DFT results

TmSCl (Pmmn) was studied in r2SCAN+rVV10, where its absolute value of the nuclear quadrupole coupling constant of chlorine equals 7.70 MHz and its highest pure quadrupole resonance frequency of chlorine equals 4.10 MHz.
ZnNb2Se4 (C2/m) was studied in r2SCAN meta-GGA, where its absolute value of the nuclear quadrupole coupling constant of niobium equals 17.0 MHz and its highest pure quadrupole resonance frequency of niobium equals 2.83 MHz.
CaLaMg2In2 (P-3m1) was studied in r2SCAN meta-GGA, where its absolute value of the nuclear quadrupole coupling constant of lanthanum equals 6.54 MHz, its highest pure quadrupole resonance frequency of lanthanum equals 1.40 MHz, its Vzz(Mg) equals 2.04 ×10²¹ V/m², its ηQ(Mg) equals 0.00, its absolute value of the nuclear quadrupole coupling constant of magnesium equals 9.79 MHz and its highest pure quadrupole resonance frequency of magnesium equals 2.94 MHz.
Within r2SCAN+U, SrNiF4 (P2_1/c) is found to have an absolute value of the nuclear quadrupole coupling constant of nickel of 6.19 MHz and a highest pure quadrupole resonance frequency of nickel of 3.12 MHz.
Within r2SCAN meta-GGA, BaCu3In2 (Cmcm) is found to have an absolute value of the nuclear quadrupole coupling constant of indium of 70.4 MHz and a highest pure quadrupole resonance frequency of indium of 11.6 MHz.
Within r2SCAN meta-GGA, K2ZrO3 (Pnma) is found to have an absolute value of the nuclear quadrupole coupling constant of zirconium of 33.3 MHz and a highest pure quadrupole resonance frequency of zirconium of 8.92 MHz.
Within r2SCAN meta-GGA, Ni4PdAlAs (P4/mmm) is found to have an absolute value of the nuclear quadrupole coupling constant of aluminum of 0.430 MHz, a highest pure quadrupole resonance frequency of aluminum of 0.129 MHz, a Vzz(As) of 3.26 ×10²¹ V/m², a ηQ(As) of 0.00, an absolute value of the nuclear quadrupole coupling constant of arsenic of 24.5 MHz and a highest pure quadrupole resonance frequency of arsenic of 12.3 MHz.
K3Mo2O7Br (P6_3/mmc) was studied in r2SCAN meta-GGA, where its absolute value of the nuclear quadrupole coupling constant of bromine equals 4.88 MHz and its highest pure quadrupole resonance frequency of bromine equals 2.44 MHz.
Within r2SCAN meta-GGA, L10 PdZn is found to have an absolute value of the nuclear quadrupole coupling constant of zinc of 2.52 MHz and a highest pure quadrupole resonance frequency of zinc of 0.756 MHz.
Within r2SCAN meta-GGA, SrZrSi3O9 (P-6c2) is found to have an absolute value of the nuclear quadrupole coupling constant of zirconium of 3.49 MHz, a highest pure quadrupole resonance frequency of zirconium of 1.05 MHz, a Vzz(Si) of 2.36 ×10²¹ V/m² and a ηQ(Si) of 0.57.
CaCuIn2 (Cmcm) was studied in r2SCAN meta-GGA, where its absolute value of the nuclear quadrupole coupling constant of copper equals 6.87 MHz, its highest pure quadrupole resonance frequency of copper equals 3.71 MHz, its Vzz(In) equals 7.88 ×10²¹ V/m², its ηQ(In) equals 0.55, its absolute value of the nuclear quadrupole coupling constant of indium equals 147 MHz and its highest pure quadrupole resonance frequency of indium equals 23.9 MHz.
Within r2SCAN meta-GGA, BaPd4Ge4 (I4/m) is found to have an absolute value of the nuclear quadrupole coupling constant of palladium of 65.8 MHz, a highest pure quadrupole resonance frequency of palladium of 19.2 MHz, a Vzz(Ge) of -9.88 ×10²¹ V/m², a ηQ(Ge) of 0.51, an absolute value of the nuclear quadrupole coupling constant of germanium of 46.8 MHz and a highest pure quadrupole resonance frequency of germanium of 7.64 MHz.